{"compound": "elpasolite Cs2LiYCl6", "space_group": "Fm-3m", "system": "+1% uniaxial strain along [110]", "method": "optB88-vdW", "remark": "doubtful", "hole effective mass (harmonic mean over directions) [m0]": 1.573}
{"compound": "AlPb₂NbO₆", "space_group": "#107", "system": "ordered, space group Amm2, 100% unlike pairs", "method": "r²SCAN", "remark": "doubtful", "hole effective mass (harmonic mean over directions) [m0]": 0.454}